Computed values

Cu2Zn3Br8 (P-4), Li on Zn's site
functional: derived from HSE06, and from the study of a defect (r2SCAN+rVV10, against HSE06's band edges, with one trapped carrier's self-interaction removed)
distance of the dopant's acceptor level from the nearer band edge: 0.95 eV